Simulation summary

C32H30Si2 [P-1] | r2SCAN+rVV10 | shear modulus G 4.1 GPa | elastic modulus (E) 10.6 GPa | Poisson's ratio 0.30 | density 1.26 g/cm^3 | bulk modulus 8.8 GPa | A^U 5.9
Al<sub>11</sub>ZnTi<sub>4</sub> [P4mm] | r2SCAN meta-GGA | shear modulus G 91.5 GPa | elastic modulus (E) 217 GPa | Poisson's ratio 0.19 | density 3.71 g/cm^3 | bulk modulus 115 GPa | A^U 0.10